First-principles data

Calculations on Al(C2H5)3 adsorbed on Al-terminated Al3Ta(110) precovered with 5.0 I per nm² (surface cell area 1.4 nm²) with rev-vdW-DF2 (remark: an adsorbed state may be short-lived) yield a longest Al-C bond length in the adsorbate of 1.99 Å and a longest C-C bond length in the adsorbate of 1.54 Å.

Calculations on Al(dmap)(CH3)2 adsorbed on Al/Ni-terminated NiAl(110) precovered with 2.4 dmap per nm² (1.64 nm² cell, dmap: 1-dimethylamino-2-propoxide) with rev-vdW-DF2 (remark: the layer has a lower arrangement that the search missed) yield a longest Al-C bond length in the adsorbate of 1.98 Å, a longest C-C bond length in the adsorbate of 1.54 Å, an Al–O bond distance in the adsorbate of 1.77 Å, a C–O bond distance in the adsorbate of 1.41 Å, an Al–N bond distance in the adsorbate of 2.09 Å and a longest C-N bond length in the adsorbate of 1.49 Å.